We ran r2SCAN on MgIr in Pm-3m and found that its mass density is 12.19 g/cc, its cohesive energy per atom is 4.71 eV per atom and its Fermi-level density of states is 0.75 per eV per atom.
When BaAl2TeI6 in P1 (compare: mixture) is calculated with RPBE, the RPBE equilibrium volume is 58.70 Å³ per atom and the energy of formation E_f at the RPBE level is -1.025 eV per atom.